With r2SCAN+rVV10, we obtain for Sr4BiAsO (I4mm) a computed VBM–CBM gap of 1.4 eV.

Calculations on LaGaSe2 (R-3m) with hybrid DFT (HSE06) yield a computed VBM–CBM gap of 1.6 eV.

With DD-RSH-CAM with spin-orbit coupling, we obtain for AgAl5Se8 (P-42m) a computed VBM–CBM gap of 2.8 eV.

With r2SCANh, we obtain for BeHgSi2P4 (I-4) a computed VBM–CBM gap of 1.9 eV.

Calculations on perovskite NdRhO3 (Pnma) with hybrid DFT (HSE06) (remark: 4f levels left out) yield a computed VBM–CBM gap of 2.3 eV.

Calculations on CdGeO3 ilmenite (R-3) with hybrid DFT (HSE06) yield a computed VBM–CBM gap of 3.2 eV.

As measured, Cu2ZnSiS4 (α, orthorhombic) has a band gap of 3.04 eV. Calculations on kesterite Cu2ZnSiS4 (I-4) with HSE06+D3 yield a computed VBM–CBM gap of 3.2 eV.

With hybrid DFT (HSE06), we obtain for HfMo2O8 (C2/m) a computed VBM–CBM gap of 4.4 eV.

With G0W0 with spin-orbit coupling, we obtain for Bi4Nb2O11 (P-1) a computed VBM–CBM gap of 3.7 eV.

Measurements on IrAs2 (P21/c) find an optical gap of 1.0 eV (300 K, direct, approximate). Calculations on iridarsenite (IrAs2) with HSEsol yield a computed VBM–CBM gap of 1.5 eV.

Calculations on TeS2 (R-3m) with hybrid DFT (HSE06) yield a computed VBM–CBM gap of 0.8 eV.

Calculations on Ag2AuF (R3m) with hybrid DFT (HSE06) yield a computed VBM–CBM gap of 0.0 eV.